{"compound": "pyrochlore Y2Ti2O7", "space_group": "Fd-3m", "method": "the study of doping limits (r2SCAN, against HSE06's band edges)", "EC − EF at the n-type doping limit [eV]": 0.42, "lowest Fermi level attainable by p-type doping, referenced to the VBM [eV]": 1.56, "lower of the n-type and p-type doping limits [eV]": 0.42}